Computed values

chalcopyrite zinc tin arsenide, Ta_Zn, substitution level 1/8 by optB88-vdW (remark: doubtful: the moment doesn't fit the electron count, so bands are partly filled on this k-mesh) → net spin magnetization integrated over the cell 1.651 μ_B, largest single-site spin moment (m_max) 0.675 μ_B
YScAlN3 (P3m1), neutral N vacancy (site 2 of 6), 48-atom cell by DD-r2SCANH (remark: doubtful) → net spin magnetization integrated over the cell 0.500 μ_B, largest single-site spin moment (m_max) 0.021 μ_B
FrRbMnF5 (Pmmm), Fe_Mn, substitution level 1/4 by r2SCAN meta-GGA → net spin magnetization integrated over the cell 1 μ_B, largest single-site spin moment (m_max) 4.127 μ_B
RaS2 (C2/c), As substituting for S, 1 in 16 by r2SCAN+rVV10 → net spin magnetization integrated over the cell 1 μ_B, largest single-site spin moment (m_max) 0.280 μ_B